At the r2SCAN+rVV10 level, TlScS₂ [P3̄m1] shows a formation energy of -1.57 eV per atom. According to r²SCAN, LuHfCu₄ [P4/mmm] has a density of 10.83 g/cm³, an energy above competing phases of 53 meV/atom, a cohesive energy of 4.55 eV/atom and a states at Fermi level of 0.33 per eV per atom.